Calculated properties

Within MS2, NbW<sub>2</sub>MoSe<sub>8</sub> (Pmm2) (under uniaxial strain of -3.6% in the [001] direction, other dimensions fixed) (remark: doubtful: the average over energy may be far from the value at the Fermi level itself, and can even change the other way) is found to have a density of electronic states g(E) within roughly 0.4 eV on either side of the Fermi level of 0.276 states/eV per atom.